- YScPd4Sn2 (space group R-3m), aluminum substitutional on tin, 1 out of 8: r2SCAN (remark: doubtful) substitutional energy -0.31 eV